First-principles data

Te [No. 186] / r2SCAN+rVV10 / ΔEf: 0.1 eV/atom [experiment: Te (amorphous): formation enthalpy = 2.7 kcal/mol (298 K, amorphous precipitate)]
RuCl2F [No. 71] / r2SCAN+rVV10 / ΔEf: -1.1 eV/atom
Sc4SbS3 [No. 194] / DFT-r2SCAN / ΔEf: -1.8 eV/atom
eta-Mn3N2 [I4/mmm] / DFT-r2SCAN / ΔEf: -0.6 eV/atom [experiment: formation enthalpy = -191.6 kJ/mol (η, 298 K)]
Sc0.5Ca0.5Si [No. 63], random solid solution / DFT-r2SCAN / ΔEf: -0.7 eV/atom
Co2FeGa0.5Si0.5 [No. 225], random solid solution / DFT-r2SCAN / ΔEf: -0.4 eV/atom
MnTa4S8 [No. 194] / DFT-r2SCAN / ΔEf: -1.3 eV/atom
CdO [Fm-3m] / DFT-r2SCAN / ΔEf: -1.3 eV/atom [experiment: formation enthalpy = -258.4 kJ/mol, or -1.339 eV/atom (cubic, 298 K)]
Sr5Mo2N7 [No. 2] / DFT-r2SCAN / ΔEf: -1.1 eV/atom
Cu2InAlS4 [No. 121] / DFT-r2SCAN / ΔEf: -0.8 eV/atom
La6Ir2O [P21/c] / DFT-r2SCAN / ΔEf: -1.1 eV/atom
Ti2Ta2C3 [No. 12] / DFT-r2SCAN / ΔEf: -0.9 eV/atom
2H-AgNiO2 [P63/mmc] / r2SCAN+U / ΔEf: -0.8 eV/atom
Ba2Y0.75Tm0.25RuO6 [No. 225], random solid solution / DFT-r2SCAN / ΔEf: -2.8 eV/atom
La2BiN [No. 129] / r2SCAN+rVV10 / ΔEf: -1.5 eV/atom
Sc2SeS2 [No. 71] / DFT-r2SCAN / ΔEf: -2.1 eV/atom